At the B2GP-PLYP-D3(BJ)//ωB97X-D3(BJ) level, the gas-phase dissociative electron attachment e⁻ + Sb(tBu)Cl2 → Sb(tBu)Cl⁻ + Cl (remark: not checked against measurements) shows a 0 K thermochemical threshold energy of 2.02 eV.
According to CCSD(T)//ωB97X-D3(BJ), the gas-phase dissociative ionization e⁻ + P(NHMe)3 → P(NHMe)2 + NHMe⁺ (rearranged) + 2 e⁻ (remark: not checked against measurements) has a 0 K thermochemical threshold energy of 9.27 eV.
At the CCSD(T)//ωB97X-D3(BJ) level, the electron-induced cleavage of a free Ta(SiH<sub>3</sub>)Cl<sub>4</sub> molecule into neutral TaCl<sub>4</sub>, the SiH<sub>3</sub>⁺ fragment ion and 2 outgoing electrons (remark: not checked against measurements) shows a 0 K thermochemical threshold energy of 10.01 eV.
At the r2SCAN-D4//ωB97X-D3(BJ) level, the gas-phase dissociative electron attachment e⁻ + Co(MeCp)(chd) → Co(chd)⁻ + MeCp (chd: 1,3-cyclohexadiene) (remark: not checked against measurements; the double hybrid and the other functionals disagree; a ground state's spin is unsure) shows a 0 K thermochemical threshold energy of 3.98 eV.
According to CCSD(T)//ωB97X-D3(BJ), the electron-induced cleavage of a free TaCl<sub>4</sub>(OH) molecule into neutral TaCl<sub>4</sub>, the OH⁺ fragment ion and 2 outgoing electrons (remark: not checked against measurements) has a 0 K thermochemical threshold energy of 17.31 eV.
According to ωB97M-V//ωB97X-D3(BJ), the gas-phase ion-pair formation e⁻ + YCp2H → YCp2⁺ + H⁻ + e⁻ (remark: not checked against measurements) has a 0 K thermochemical threshold energy of 7.19 eV.
At the CCSD(T)//ωB97X-D3(BJ) level, the gas-phase dissociative ionization e⁻ + Co(CO)2(NO)(NH3) → Co(CO)2(NO)⁺ + NH3 + 2 e⁻ (remark: not checked against measurements; some of this molecule's thresholds have a large triples correction) shows a 0 K thermochemical threshold energy of 8.83 eV.
According to CCSD(T)//ωB97X-D3(BJ), the gas-phase dissociative electron attachment e⁻ + InCpCl2 → InCpCl + Cl⁻ (remark: not checked against measurements) has a 0 K thermochemical threshold energy of 0.13 eV.
At the B2GP-PLYP-D3(BJ)//ωB97X-D3(BJ) level, the gas-phase dissociative ionization e⁻ + PdCpH → PdH⁺ + Cp + 2 e⁻ (remark: not checked against measurements) shows a 0 K thermochemical threshold energy of 10.91 eV.
At the ωB97M-V//ωB97X-D3(BJ) level, the gas-phase dissociative ionization e⁻ + AsMe2(NHtBu) → AsMe2⁺ + NHtBu + 2 e⁻ (remark: not checked against measurements) shows a 0 K thermochemical threshold energy of 10.48 eV.
According to r2SCAN-D4//ωB97X-D3(BJ), the gas-phase dissociative electron attachment e⁻ + Nb(iPr)F4 → Nb(iPr)F3 + F⁻ (remark: not checked against measurements) has a 0 K thermochemical threshold energy of 2.30 eV.
According to r2SCAN-D4//ωB97X-D3(BJ), the gas-phase dissociative ionization e⁻ + Fe(CO)4(NMe3) → Fe(CO)4⁺ + NMe3 + 2 e⁻ (remark: not checked against measurements; the double hybrid and the other functionals disagree; a ground state's spin is unsure) has a 0 K thermochemical threshold energy of 9.02 eV.
At the PBE0-D3(BJ)//ωB97X-D3(BJ) level, the gas-phase dissociative electron attachment e⁻ + NbO(OH)(OiPr)2 → NbO(OiPr)2⁻ + OH (remark: not checked against measurements) shows a 0 K thermochemical threshold energy of 4.26 eV.
According to PBE0-D3(BJ)//ωB97X-D3(BJ), the gas-phase dissociative electron attachment e⁻ + Zr(NMe2)3(SMe) → Zr(NMe2)2(SMe) + NMe2⁻ (remark: not checked against measurements) has a 0 K thermochemical threshold energy of 3.32 eV.
According to CCSD(T)//ωB97X-D3(BJ), the gas-phase dissociative electron attachment e⁻ + Ta(NtBu)(OH) → Ta(OH)⁻ + NtBu (remark: not checked against measurements) has a 0 K thermochemical threshold energy of 5.76 eV.
At the PBE0-D3(BJ)//ωB97X-D3(BJ) level, the gas-phase dissociative ionization e⁻ + ZrCl3(dmae) → ZrCl2(dmae)⁺ + Cl + 2 e⁻ (dmae: 2-dimethylaminoethoxo) (remark: not checked against measurements) shows a 0 K thermochemical threshold energy of 10.54 eV.
At the r2SCAN-D4//ωB97X-D3(BJ) level, the gas-phase dissociative ionization e⁻ + Si(OMe)3(acac) → Si(OMe)3 + acac⁺ (rearranged) + 2 e⁻ (acac: acetylacetonato) (remark: not checked against measurements) shows a 0 K thermochemical threshold energy of 12.62 eV.
At the ωB97M-V//ωB97X-D3(BJ) level, the gas-phase dissociative ionization e⁻ + Si(OMe)3(acac) → Si(OMe)2(acac) + OCH3⁺ (rearranged) + 2 e⁻ (acac: acetylacetonato) (remark: not checked against measurements) shows a 0 K thermochemical threshold energy of 10.19 eV.
At the PBE0-D3(BJ)//ωB97X-D3(BJ) level, Co(CO)<sub>2</sub>(NO)⁻ formation by DEA to Co(CO)<sub>2</sub>(NO)(py) with loss of pyridine in the gas phase (py: pyridine) (remark: not checked against measurements) shows a 0 K thermochemical threshold energy of -0.65 eV.
At the B2GP-PLYP-D3(BJ)//ωB97X-D3(BJ) level, the gas-phase dissociative electron attachment e⁻ + TaO(OH)(OtBu)2 → TaO(OtBu)2⁻ + OH (remark: not checked against measurements) shows a 0 K thermochemical threshold energy of 4.54 eV.
According to PBE0-D3(BJ)//ωB97X-D3(BJ), the gas-phase dissociative electron attachment e⁻ + GeMe3(NiPr2) → GeMe2(NiPr2)⁻ + CH3 (remark: not checked against measurements) has a 0 K thermochemical threshold energy of 1.90 eV.
According to CCSD(T)//ωB97X-D3(BJ), the gas-phase dissociative ionization e⁻ + SiH3(NMe2) → SiH3 + NMe2⁺ (rearranged) + 2 e⁻ (remark: not checked against measurements) has a 0 K thermochemical threshold energy of 9.56 eV.
At the CCSD(T)//ωB97X-D3(BJ) level, the Cl-loss channel forming TiCl<sub>3</sub>(AsH<sub>3</sub>)⁻ in DEA to gaseous TiCl<sub>4</sub>(AsH<sub>3</sub>) (remark: not checked against measurements; a large triples correction) shows a 0 K thermochemical threshold energy of 1.64 eV.
According to ωB97M-V//ωB97X-D3(BJ), the gas-phase dissociative ionization e⁻ + Si(OMe)3(dmae) → Si(OMe)2(dmae)⁺ + OCH3 + 2 e⁻ (dmae: 2-dimethylaminoethoxo) (remark: not checked against measurements) has a 0 K thermochemical threshold energy of 8.93 eV.
At the CCSD(T)//ωB97X-D3(BJ) level, loss of neutral C<sub>6</sub>H<sub>6</sub> on electron ionization of gas-phase Cr(C<sub>6</sub>H<sub>6</sub>) to leave Cr⁺ and 2 free electrons (remark: not checked against measurements) shows a 0 K thermochemical threshold energy of 7.09 eV.
According to CCSD(T)//ωB97X-D3(BJ), the gas-phase dissociative ionization e⁻ + PtCp(OH) → PtCp + OH⁺ + 2 e⁻ (remark: not checked against measurements) has a 0 K thermochemical threshold energy of 16.89 eV.
According to B2GP-PLYP-D3(BJ)//ωB97X-D3(BJ), electron-attachment-induced ligand dissociation of gaseous WCl<sub>5</sub>(thf) into WCl<sub>5</sub>⁻ and THF (thf: tetrahydrofuran) (remark: not checked against measurements) has a 0 K thermochemical threshold energy of -2.09 eV.
According to PBE0-D3(BJ)//ωB97X-D3(BJ), the gas-phase dissociative electron attachment e⁻ + Fe(CO)3(PF3) → Fe(CO)3⁻ + PF3 (remark: not checked against measurements; a ground state's spin is unsure) has a 0 K thermochemical threshold energy of -0.20 eV.
According to B2GP-PLYP-D3(BJ)//ωB97X-D3(BJ), the gas-phase dissociative electron attachment e⁻ + PMe2(tBu) → PMe(tBu) + CH3⁻ (remark: not checked against measurements) has a 0 K thermochemical threshold energy of 3.07 eV.
According to r2SCAN-D4//ωB97X-D3(BJ), the gas-phase ion-pair formation e⁻ + TaCl4(hfac) → TaCl4⁺ + hfac⁻ + e⁻ (hfac: hexafluoroacetylacetonato) (remark: not checked against measurements) has a 0 K thermochemical threshold energy of 7.31 eV.
At the ωB97M-V//ωB97X-D3(BJ) level, the gas-phase dissociative electron attachment e⁻ + Sn(OH)(iPr-amd) → Sn(iPr-amd) + OH⁻ (iPr-amd: N,N'-diisopropylacetamidinato) (remark: not checked against measurements) shows a 0 K thermochemical threshold energy of 2.23 eV.
According to PBE0-D3(BJ)//ωB97X-D3(BJ), the gas-phase dissociative electron attachment e⁻ + MnCp(CO)2(NCMe) → Mn(CO)2(NCMe) + Cp⁻ (NCMe: acetonitrile) (remark: not checked against measurements; the double hybrid and the other functionals disagree) has a 0 K thermochemical threshold energy of 1.86 eV.